Task: estimate the DFT (LDA) result for orthorhombic Rb2TeS2 (Cmc21, orthorhombic).
Answer: me* 0.59 mₑ

Task: estimate the DFT-PBEsol result for monoclinic Li2InYSe4 (P2/m, monoclinic).
Answer: me* 0.43 mₑ

Q: What does DFT (r2SCAN) give for monoclinic AgAlSnTe2S2 (C2, monoclinic) (remark: doubtful)?
A: The me* is 0.35 mₑ.

Q: What does PBEsol+D3 give for BaSr2Cd2O5 (C2/m)?
A: The me* is 0.29 mₑ.

Task: estimate the TASK result for tetragonal Ba2LaAgF8 (I4/mmm, tetragonal).
Answer: me* 0.95 mₑ

Task: estimate the DFT (r2SCAN) result for tetragonal AgAuCuPSe4 (I-4, tetragonal) (remark: doubtful: the gap is so narrow that the bands may be inverted).
Answer: me* 0.04 mₑ

Q: What does DFT (r2SCAN) give for orthorhombic GaAl2BAs4 (Pmm2, orthorhombic)?
A: The me* is 0.21 mₑ.

Q: What does DFT-PBEsol give for rhombohedral YInSe2 (R-3m, rhombohedral) (remark: doubtful)?
A: The me* is 0.60 mₑ.

Q: What does mTASK give for monoclinic RbCN?
A: The me* is 1.45 mₑ.

Q: What does DFT (r2SCAN) give for tetragonal Sr3Al2O6 (I4/mmm, tetragonal)?
A: The me* is 0.61 mₑ.

Q: What does DFT (r2SCAN) give for orthorhombic YTaO4 (Cmc21, orthorhombic) (remark: doubtful)?
A: The me* is 1.60 mₑ.

Q: What does DFT (r2SCAN) give for LiAuP2 (C2/m)?
A: The me* is 0.21 mₑ.

Task: estimate the DFT-PBEsol result for rhombohedral ordered Cd0.2Zn0.8S0.8Se0.2 (R3m, rhombohedral).
Answer: me* 0.14 mₑ

Task: estimate the HISS result for orthorhombic K2PdF3Cl (Amm2, orthorhombic).
Answer: me* 1.55 mₑ

Task: estimate the DFT (r2SCAN) result for tetragonal Ag2Cu2TiSe4 (I-42m, tetragonal).
Answer: me* 1.27 mₑ

Task: estimate the DFT (r2SCAN) result for NaLi2LaP2 (P-3m1).
Answer: me* 0.49 mₑ